Computed values

Sc2In2S [R-3m], neutral In-on-Sc antisite defect (In_Sc), 35-atom cell | DFT (PBEsol) | density of states within about 0.4 eV of the Fermi level 0.576 states/eV per atom
VPt12Au3 [P4/mmm], neutral Pt vacancy (site 2 of 5), 32-atom cell, from the pure elements | vdW-DF3-opt1 (remark: doubtful: it includes the strain energy of another functional's geometry) | defect formation energy 0.95 eV